Within r2SCAN molecular dynamics, the recoil ejection of O from the surface of rearranged form of bare β-Ga2O3(010) (kick 50° from the outward normal at a random open azimuth to the O atom, which has 2 O-Ga bonds to the surface and is outermost, 1.37 nm² cell at 0 K, one trajectory after a recoil of 9.368 eV) is found to have a rise of the O (at 7.97 fs) of 0.52 Å, a rise of the O (at 17.2 fs) of 1.04 Å, a rise of the O (at 27.83 fs) of 1.52 Å, a rise of the O (at 43.35 fs) of 2.01 Å and a rise of the O (at 66.94 fs) of 2.53 Å.

The recoil ejection of O from the surface of bare RuO2(110) surface (one trajectory with 6.021 eV imparted along the outward normal to the topmost atom, O, held to the surface by 2 O-Ru bonds, 1.18 nm² surface cell at 0 K) was studied in r2SCAN molecular dynamics, where its rise of the O (at 6.6 fs) equals 0.53 Å, its rise of the O (at 14.87 fs) equals 1.06 Å, its rise of the O (at 26.24 fs) equals 1.58 Å, its rise of the O (at 39.36 fs) equals 2.02 Å and its rise of the O (at 60.36 fs) equals 2.55 Å.